First-principles data

| Formula | Case | Method | Integrated spin density summed over all La sites [electrons] | Integrated spin density summed over all O sites [electrons] |
|---|---|---|---|---|
| A-lanthanum(III) oxide | V_La–V_O center, defect charge -2, S = 1/2, O position (4 × La, d_avg = 2.39 Å), ~Cs point symmetry | r2SCAN on HSE06 geometries | 0.69 | 0.31 |